According to DFT-HSE06, As on Si's site next to Pt on Si's site in diamond cubic Si [Fd-3m] (in its lowest form at each charge) has a formation energy relative to the unstrained crystal at -1.5% hydrostatic volume strain, defect charge 0 of 3 meV, a formation energy relative to the unstrained crystal at +1.5% hydrostatic volume strain, defect charge 0 of -4 meV, a formation energy shift for q = 0 under -2% in-plane biaxial strain on (001), energetically preferred orientation of -149 meV, a formation energy shift for q = 0 under +2% in-plane biaxial strain on (001), energetically preferred orientation of -169 meV, a strain-induced shift in formation energy for the lowest-energy defect orientation, uniaxial stress along [110], -1% strain, q = 0 of -98 meV and a strain-induced shift in formation energy for the lowest-energy defect orientation, uniaxial stress along [110], +1% strain, q = 0 of -63 meV.
According to DFT-HSE06, the La–O complex (La_Al–O_i) in alpha-Al2O3 [R-3c] (minimum-energy configuration at every charge state) (remark: not checked against measurements) has an E_f(strained) − E_f(unstrained) for q = -2 at EF = E_VBM, hydrostatic ΔV/V0 = -1.5% of 698 meV, an E_f(strained) − E_f(unstrained) for q = -2 at EF = E_VBM, hydrostatic ΔV/V0 = +1.5% of -692 meV, a formation enthalpy change of the defect in charge state -2 with -2% equibiaxial strain in the (001) plane, Fermi energy at the valence-band edge of 1732 meV, a formation enthalpy change of the defect in charge state -2 with +2% equibiaxial strain in the (001) plane, Fermi energy at the valence-band edge of -2149 meV, a strain-induced shift in formation energy for the lowest-energy defect orientation, uniaxial stress along [100], -1% strain, q = -2, EF = E_VBM of 287 meV and a strain-induced shift in formation energy for the lowest-energy defect orientation, uniaxial stress along [100], +1% strain, q = -2, EF = E_VBM of -416 meV.